| compound | space group | theory | result |
|---|---|---|---|
| CsVO2(NO3)2 | P212121 | r²SCAN | effective hole mass along the crystallographic c axis 16 mₑ |
| Cu<sub>2</sub>Er<sub>2</sub>O<sub>5</sub> | Pna2<sub>1</sub>, orthorhombic | r²SCAN | effective hole mass along the crystallographic c axis 10 mₑ; a-axis hole effective mass 11 mₑ; hole effective mass along b 18 mₑ |
| Au<sub>5</sub>F<sub>21</sub>Ho<sub>2</sub> | P-1, triclinic | r²SCAN | hole effective mass at 18° from [01−1] 23 mₑ; effective mass of holes at 10° to the a-axis 27 mₑ; hole effective mass at 12° from [011] 48 mₑ |
| C<sub>11</sub>H<sub>9</sub>ClCuN<sub>9</sub> | P2<sub>1</sub>/m, monoclinic | r2SCAN+rVV10 | hole effective mass along b 4.8 mₑ; effective mass of holes at 25° to the a-axis 43 mₑ |
| BiFe<sub>2</sub>GaO<sub>6</sub> | C2/c, monoclinic | r2SCAN+U | hole effective mass at 6° from the normal to the bc plane 2.1 mₑ; m<sub>h</sub> at 6° to [001] 4.0 mₑ; hole effective mass along b 8.1 mₑ |
| CoCu<sub>2</sub>Mn<sub>3</sub>O<sub>24</sub>P<sub>6</sub> | P1, triclinic | r2SCAN+U | m<sub>h</sub>* (4° from b*) 3.0 mₑ; effective mass of holes at 19° to the a-axis 3.2 mₑ; m<sub>h</sub> at 21° to [001] 18 mₑ |
| Au<sub>2</sub>CuFeO<sub>6</sub> | C2/c, monoclinic | r2SCAN+U | hole effective mass at 10° from the normal to the bc plane 2.1 mₑ; hole effective mass along b 2.3 mₑ; m<sub>h</sub> at 10° to [001] 3.1 mₑ |
| GeInLiO<sub>4</sub> | Pnma, orthorhombic | r²SCAN | hole effective mass along b 0.96 mₑ; effective hole mass along the crystallographic c axis 6.2 mₑ; a-axis hole effective mass 30 mₑ |
| PbSc2S4 | Pnma | r²SCAN | effective hole mass along the crystallographic c axis 0.72 mₑ; hole effective mass along b 0.76 mₑ; a-axis hole effective mass 2.3 mₑ |
| AuNaNpTe<sub>3</sub> | Cmcm, orthorhombic | r2SCAN+rVV10 | a-axis hole effective mass 0.55 mₑ; effective hole mass along the crystallographic c axis 2.4 mₑ; hole effective mass along b 30 mₑ |
| RbGaCl3 | P21/c | r2SCAN+rVV10 | hole effective mass at 5° from [10−1] 8.1 mₑ; hole effective mass at 26° from the normal to the bc plane 10 mₑ; hole effective mass along b 14 mₑ |
| C<sub>13</sub>H<sub>12</sub>N<sub>4</sub>O<sub>2</sub> | P2<sub>1</sub>/m, monoclinic | r2SCAN+rVV10 | hole effective mass along b 2.7 mₑ; hole effective mass at 3° from the normal to the bc plane 3.6 mₑ; m<sub>h</sub> at 3° to [001] 24 mₑ |
| wolframite-type GaO<sub>4</sub>Ta | - | r²SCAN | hole effective mass at 15° from the normal to the bc plane 1.9 mₑ; m<sub>h</sub> at 15° to [001] 2.8 mₑ; hole effective mass along b 4.6 mₑ |
| C<sub>14</sub>H<sub>6</sub>N<sub>4</sub>O<sub>7</sub> | P2<sub>1</sub>, monoclinic | r2SCAN+rVV10 | hole effective mass along b 26 mₑ; effective mass of holes at 3° to the a-axis 39 mₑ |
| O<sub>7</sub>P<sub>2</sub>SnZn | P-1, triclinic | r²SCAN | m<sub>h</sub> at 3° to [001] 0.83 mₑ; hole mass m<sub>h</sub> at 4° off the b-axis 4.8 mₑ; hole effective mass at 4° from the normal to the bc plane 15 mₑ |
| Cs3Na3MgBr8 | R-3m | r2SCAN+rVV10 | m<sub>h</sub> (∥ ab) 5.2 mₑ; effective hole mass along the crystallographic c axis 7.2 mₑ |
| AgMgO<sub>4</sub>P | P-1, triclinic | r²SCAN | hole effective mass at 15° from [10−1] 2.6 mₑ; hole effective mass at 14° from [1−11] 3.3 mₑ; hole mass m<sub>h</sub> at 13° off the b-axis 6.5 mₑ |
| Tl2PrYSe4 | P2/m | r2SCAN+rVV10 | effective mass of holes along c* 0.18 mₑ; hole effective mass along b 0.40 mₑ; a-axis hole effective mass 0.40 mₑ |
| Lu2FeTiO6 | P-1 | r2SCAN+U | m<sub>h</sub>* along [110] 6.8 mₑ |
| Ba4CrAs4 | P42/nmc | r2SCAN+rVV10 | m<sub>h</sub> (∥ ab) 2.3 mₑ; effective hole mass along the crystallographic c axis 1.7 mₑ |
| AgBaS<sub>3</sub>Y | Cmcm, orthorhombic | r²SCAN | a-axis hole effective mass 0.54 mₑ; effective hole mass along the crystallographic c axis 1.2 mₑ; hole effective mass along b 1.6 mₑ |
| F<sub>6</sub>GaNb | P312, trigonal | r²SCAN | m<sub>h</sub> (∥ ab) 2.5 mₑ; effective hole mass along the crystallographic c axis 1.2 mₑ |
| C<sub>15</sub>H<sub>16</sub>N<sub>4</sub>O | P-1, triclinic | r2SCAN+rVV10 | hole mass m<sub>h</sub> at 15° off the b-axis 3.2 mₑ; hole effective mass at 17° from the normal to the bc plane 11 mₑ |
| AgGe2AsS6 | C2/c | r²SCAN | m<sub>h</sub> at 20° to [001] 0.64 mₑ; hole effective mass at 20° from the normal to the bc plane 0.82 mₑ; hole effective mass along b 2.5 mₑ |
| YScGe2O7 | C2 | r²SCAN | hole effective mass at 8° from [10−1] 1.2 mₑ; hole effective mass at 11° from [101] 5.6 mₑ; hole effective mass along b 6.9 mₑ |
| Br<sub>4</sub>GaK<sub>2</sub>Na | P2/m, monoclinic | r2SCAN+rVV10 | m<sub>h</sub> at 8° to [001] 1.6 mₑ; hole effective mass along b 4.5 mₑ; hole effective mass at 8° from the normal to the bc plane 10 mₑ |
| Na<sub>2</sub>O<sub>6</sub>OsSr | P2<sub>1</sub>/c, monoclinic | r²SCAN | effective mass of holes along c* 3.5 mₑ; hole effective mass along b 17 mₑ; a-axis hole effective mass 22 mₑ |
| perovskite YGaO3 | Pnma | r²SCAN | hole effective mass along b 2.4 mₑ; a-axis hole effective mass 4.3 mₑ; effective hole mass along the crystallographic c axis 7.4 mₑ |
| BrI<sub>2</sub>Li<sub>2</sub>Tl | P-4m2, tetragonal | r2SCAN+rVV10 | m<sub>h</sub> (∥ ab) 0.78 mₑ; effective hole mass along the crystallographic c axis 28 mₑ |
| CdCl<sub>6</sub>In<sub>2</sub>Mg | P4mm, tetragonal | r2SCAN+rVV10 | m<sub>h</sub> (∥ ab) 1.1 mₑ; effective hole mass along the crystallographic c axis 2.9 mₑ |
| O<sub>8</sub>PRbSb<sub>2</sub> | C2/c, monoclinic | r²SCAN | hole effective mass along b 5.8 mₑ; effective hole mass along the crystallographic c axis 5.9 mₑ |
| C<sub>10</sub>H<sub>12</sub>N<sub>2</sub>O<sub>7</sub> | P1, triclinic | r2SCAN+rVV10 | hole effective mass at 4° from [11−1] 2.8 mₑ; hole effective mass at 26° from the normal to the bc plane 7.9 mₑ |